Calculated properties

| compound | symmetry | theory | result |
|---|---|---|---|
| rocksaline MgN₂W | - | DFT-HSE06 | calculated direct gap E_g^dir 2.41 eV |
| ordered Ta₀.₅Nb₀.₅O₂Cl | #11 | DFT-HSE06 | calculated direct gap E_g^dir 3.19 eV |
| Tl2SnCl6 | Fm-3m | DFT-HSE06 | calculated direct gap E_g^dir 3.69 eV; calculated electronic band gap E_g with SOC included 3.46 eV |
| cesium nitrite | #38 | r2SCAN+rVV10 | calculated direct gap E_g^dir 3.16 eV |